Computed values

We ran r2SCAN molecular dynamics on the recoil ejection of Si(NH2) from the surface of amorphous Si2N2O with 1.7 NH2, 3.4 OH and 3.4 NH per nm² (kick along the outward normal to the group Si(NH2) as a whole, which has 2 Si-O and 1 Si-N bonds to the surface and whose Si lies 2.33 Å below the highest atom, 1.18 nm² cell at 0 K, one trajectory after a recoil of 21.56 eV) (remark: a learned potential made the glass) and found that its local moment μ(Si(NH2)) (within atomic spheres, t = 5.59 fs) is 0.00 Bohr magnetons, its local moment μ(Si(NH2)) (within atomic spheres, t = 11.47 fs) is 0.00 Bohr magnetons, its local moment μ(Si(NH2)) (within atomic spheres, t = 19.14 fs) is 0.40 Bohr magnetons, its local moment μ(Si(NH2)) (within atomic spheres, t = 29.23 fs) is 0.13 Bohr magnetons, its local moment μ(Si(NH2)) (within atomic spheres, t = 39.73 fs) is 0.00 Bohr magnetons and its local moment μ(Si(NH2)) (within atomic spheres, t = 51.73 fs) is 0.00 Bohr magnetons.
When bond cleavage in CH3CH2OH* to yield CH2CH2OH* and H* on Ru(0001) with an acetylacetonate adlayer of 2.5 ligands nm⁻² (1.59 nm² cell, acac: acetylacetonate) is calculated with optB88-vdW//rev-vdW-DF2 (remark: the same calculation in rev-vdW-DF2 missed its lab check on clean surfaces' barriers; the clean surface's cell may differ in width), the coverage-induced shift of the transition-state energy from its clean-surface value, both relative to the gas phase is -0.04 eV.
We ran r2SCAN+rVV10//rev-vdW-DF2 on 5 Mo(CO)6(g) + Si3H8(g) → Mo5Si3(s) + 30 CO(g) + 4 H2(g) (remark: this method missed its lab check, putting depositions too far uphill) and found that its reaction energy (electronic) is 22.28 eV, its Gibbs reaction energy at 200 °C, all gases at 1 bar each is 2.06 eV, its Gibbs reaction energy at 300 °C, all gases at 1 bar each is -1.78 eV and its Gibbs reaction energy at 400 °C, all gases at 1 bar each is -5.56 eV.
When wurtzite AlN with Mg on 12.5% of the cation sites and Zr on 12.5% of the cation sites, with the dopants confined to every second basal plane (stress-free, Al36Mg6Zr6N48 cell, lowest unconstrained path found for polarization reversal in 48 formula units) is calculated with DFT-r2SCAN (remark: not checked against measurements), the switching barrier Eb is 73.9 meV per formula unit.
When the NH3-assisted hydrolysis of the Si–Si bond in the silicon cluster model Si(SiH3)2(OH)-SiH3 in aqueous solution (explicit solvation by 3 extra waters, 1 molar etchant, direct channel, not via an adduct) is calculated with PBE0-D3(BJ)/SMD//B3LYP-D4 (remark: this method missed its lab check; the change with temperature is unreliable), the common logarithm of the transition-state theory (TST) rate per bond per second in 1 molar etchant at 80 °C is 2.2.
When a single Ti adatom on bare RuAl(110) is calculated with transition-state theory on r2SCAN+rVV10 with rev-vdW-DF2's prefactor (remark: this method missed its lab check on barriers; the program warned about an electronic state; the slab's magnetism may be an artefact), the single-path hopping rate in the second most favourable direction at 25 °C is 3.6e-09 s⁻¹, the single-path hopping rate in the second most favourable direction at 100 °C is 6.5e-05 s⁻¹, the single-path hopping rate in the second most favourable direction at 250 °C is 4.7 s⁻¹ and the single-path hopping rate in the second most favourable direction at 400 °C is 2300 s⁻¹.
We ran DFT-r2SCAN on zinc interstitial in amorphous Si2N2O (q = 0 e, averaged over the simulation cells) (remark: a learned potential made the glass; the guest binds to a flaw of the glass in some cells) and found that its net spin moment at the start of migration is 0.0 Bohr magnetons, its distance from Zn to its nearest atom at the start of migration is 2.14 Å and its initial-state strain energy of the glass matrix for migration is 3.87 eV.
We ran RPBE//r2SCAN+rVV10 on the etch step (*O)2(*SiCl)SiCl → the surface without it + SiCl2(g) (SiCl2 leaving, with its neighbour's Cl; O inserted in two of its back bonds) on dimerized Si(100)-(2×1) with one terminal Si-Cl bond per dimer atom (in-plane cell area of 1.18 nm²) (remark: r2SCAN+rVV10 missed its lab check on barriers; a spin crossing wasn't calculated; for the first to leave a perfect terrace; other bonds change too; the saddle covers only part of the step) and found that its overall energy barrier (largest increase from any state to a subsequent one, including desorption) is 2.79 eV.
We ran r2SCAN+rVV10 on wurtzite AlN co-doped with Zn (8.33% of cation sites) and Zr (8.33% of cation sites) (-3% biaxially strained (0001) film, disorder represented by a single Al40Zn4Zr4N48 SQS, concerted polarization flip through the flat-layered hexagonal structure) (remark: not checked against measurements) and found that its switching barrier Eb is 584.9 meV per formula unit, its energy difference between the reversed and initial states at fixed dopant positions is 5.3 meV per formula unit and its c-axis spontaneous polarization, half the polarization change on switching is 141.5 μC/cm2.
When the reaction AlCH3(g) → AlCH3* (adsorption of a growth species) on clean AlN(000-1)-(2×2) surface with Al adatoms (surface supercell of 1.00 nm²) is calculated with rev-vdW-DF2//r2SCAN+rVV10 (remark: not checked against measurements), the ΔE_ads (negative when energetically favorable) is -3.72 eV.
We ran DFT-HSE06 on an O vacancy with added NH near the a-Al2O3/a-InGaZnO4 interface (within non-crystalline Al2O3, 0.4 Å from interface no. 2) (remark: one site in one model; the passivant doesn't stay bonded at the defect) and found that its M_tot (spin) for charge state +5 is 1 Bohr magnetons and its largest atomic Hirshfeld spin population, on N, charge state +5 is 0.52 Bohr magnetons.
We ran HSE06 on r2SCAN geometries on an O atom (bonded to 2 In, 1 Ga and 1 Zn; to 2 In and 1 Ga without the defect; 3.84 Å from the defect) at interstitial H (charge +1; as a hydroxyl; nearest metals Zn at 2.4 Å, In at 2.5 Å, Zn at 2.5 Å, Ga at 2.6 Å and Zn at 2.7 Å) in a-In–Ga–Zn–O with cation ratio In:Ga:Zn = 3:2:1 (remark: such values missed their lab check; a learned potential made the glass) and found that its ¹⁷O NMR quadrupolar coupling parameter C_Q is -1.63 MHz.
When the reaction O-H* + SnMe(NMe2)3 → O-SnMe(NMe2)2* + HNMe2 (first ligand exchange) on amorphous InGaZnO4 with 6.9 OH per nm² (1.16 nm² cell) is calculated with RPBE//r2SCAN+rVV10 (remark: r2SCAN+rVV10 missed its lab check on barriers; no saddle was found; one patch of a glass that a learned potential made; the barrier from the intact adsorbed state is unknown), the overall energy barrier including desorption (largest rise from any state to a subsequent one) is 0.00 eV.
When an As dangling bond (backed by two Ga and one Al) near the interface of Al2O3 on As-terminated GaAs(001) (1.0 Å into the GaAs from interface 2, the lower As-terminated (001) face of GaAs against Al2O3, total charge 0, reaction: As-H + H′2 → As-H′ + HH′) is calculated with DFT-r2SCAN (remark: one path at one site in one model; not checked against measurements), the forward barrier height is 1.53 eV, the backward barrier is 1.71 eV and the reaction energy (negative = exothermic) is -0.18 eV.
When a surface Si atom (bonded to 4 O, and to N of the adsorbate; 1.4 Å below the adsorbate-free surface's top heavy atom) beside intact adsorbed SiH2(NHtBu)2 on dried amorphous SiO2 surface with strained, exposed Si and a free OH density of 1.4 nm⁻² (adsorption density 0.69 nm⁻²) is calculated with HSE06 ΔSCF on r2SCAN+rVV10 geometries (remark: its lab check passed, but had no case like this; one small patch, and a learned potential made the glass; the surface is metastable, as it has a lower form), the Si 2p3/2 BE (vs. E_vac of the adsorbate-free surface, one-point calibration to experiment) is 109.27 eV and the XPS chemical shift of Si 2p3/2 from the substrate component is 0.42 eV.
We ran harmonic transition-state theory on optB88-vdW//rev-vdW-DF2 on the formation of 2 O* from surface-bound O2 on the (211) facet of Rh with an adlayer of 1.7 acetylacetonate ligands per nm² (1.78 nm² cell, acac: acetylacetonate) (remark: the same calculation in rev-vdW-DF2 missed its lab check on clean surfaces' barriers; an adsorbed state may be short-lived) and found that its log10(kf/s⁻¹) at 200 °C is 11.5, its log10(kf/s⁻¹) at 300 °C is 11.8 and its log10(kf/s⁻¹) at 400 °C is 12.0.
When the splitting of the Si–Si bond of the SiGe model cluster Si(OH)3-Si(GeH3)3 in water with HF2⁻ as the etching species (3 additional explicit water molecules, 1 M etchant, associative mechanism) is calculated with LC-ωPBE-D3(BJ)/SMD//B3LYP-D4 (remark: this method missed its lab check; the vibrations don't confirm a saddle), the free energy of the second transition state (Si–Si bond breaking) with respect to the isolated reactants at 25 °C is 59.6 kJ/mol.
We ran LAK on r2SCAN geometries on an O atom (bonded to 2 In and 2 Ga; 3.15 Å from the defect) at an O vacancy (charge 0; the missing O was bonded to 2 In and 1 Ga; nearest metals Ga at 1.5 Å, In at 1.9 Å, In at 2.4 Å, In at 3.2 Å and Ga at 3.3 Å) in indium gallium oxide (amorphous, 2 In per 1 Ga) (remark: such values missed their lab check; a learned potential made the glass) and found that its ¹⁷O NMR quadrupolar coupling parameter C_Q is 4.60 MHz.
When gaseous InFI (name: fluoroiodoindium) is calculated with G0W0@ωB97X-D3(BJ)//ωB97X-D3(BJ) (remark: not checked against measurements), the ionisation energy of occupied level 7, counted from the highest, degenerate levels grouped is 15.0 eV, the ionisation energy of occupied level 8, counted from the highest, degenerate levels grouped is 21.1 eV, the ionisation energy of occupied level 9, counted from the highest, degenerate levels grouped is 25.7 eV, the ionisation energy of occupied level 10, counted from the highest, degenerate levels grouped is 25.9 eV and the ionisation energy of occupied level 11, counted from the highest, degenerate levels grouped is 34.3 eV.
When a freestanding 3.92 nm thick membrane with (0001) surface orientation, made of trigonal ditantalum nitride (Ta2N) in P-3m1 (24 atomic layers thick, terminated on each side by Ta 1.26 Å above the next N plane before relaxation, current in the [1-100] direction at 300 K) is calculated with RPBE on rescaled r2SCAN geometries (remark: not checked against measurements), the width-normalised ballistic conductance for a chemical potential shift of -0.2 eV is 28.7 G₀/nm, the width-normalised ballistic conductance for a chemical potential shift of -0.1 eV is 24.8 G₀/nm, the width-normalised ballistic conductance for a chemical potential shift of +0.1 eV is 28.7 G₀/nm and the width-normalised ballistic conductance for a chemical potential shift of +0.2 eV is 29.2 G₀/nm.
We ran r2SCAN+rVV10 on a rearranged form of bare C54-TiSi2(001), after adsorbing 15.3 S per nm² (cell area 1.57 nm²) (remark: a rebuilt layer, which a real surface needn't reach; from a provisional projection) and found that its mean ICOHP of the intact back bonds to Si, Ti before the modification (surface Si bonded to 1 S of the added atoms) is -1.97 eV and its mean ICOHP of the intact back bonds to Si, Ti after the modification (surface Si bonded to 1 S of the added atoms) is -2.05 eV.
When the gas-phase ligand exchange TiBr4 + TiCl4 → TiBr3Cl + TiBrCl3 is calculated with transition-state theory with Eckart tunneling on PBE0-D3(BJ)//ωB97X-D3(BJ) (remark: not checked against measurements), the log10(k∞/cm³ molecule⁻¹ s⁻¹) at 100 °C is -16.6, the log10(k∞/cm³ molecule⁻¹ s⁻¹) at 200 °C is -16.3, the log10(k∞/cm³ molecule⁻¹ s⁻¹) at 300 °C is -16.0 and the log10(k∞/cm³ molecule⁻¹ s⁻¹) at 400 °C is -15.8.
When a C atom (in C4H12NSi; bonded to 2 H, N and C; one of 2 alike) of the adsorbed product of the step N-H* + SiH2(NEt2)2 → N-SiH2(NEt2)* + HNEt2 on (111) face of TiN with NH filling all positions of the missing next nitrogen layer (adsorption density 1.08 nm⁻²) is calculated with r2SCAN ΔSCF on r2SCAN+rVV10 geometries (remark: its lab check passed, but had no case like this; an idealized termination; the product may have lower forms; the hole is probably overscreened in this small cell), the C 1s binding energy (referenced to the Fermi level, calibrated to one measured line) is 287.15 eV.
We ran DFT-HSE06 on a ruthenium-for-titanium substitution (Ru_{Ti}) in tetragonal STO in I4/mcm (charge +2, spin 1, about C1 symmetry, nucleus: Ti with 6 O at 1.88 to 2.01 Å, 3.93 Å from the atom with the most spin) (remark: not checked against measurements; some of the distortion may be the host's own) and found that its CQ(⁴⁷Ti) is 9.38 MHz and its ηQ is 0.89.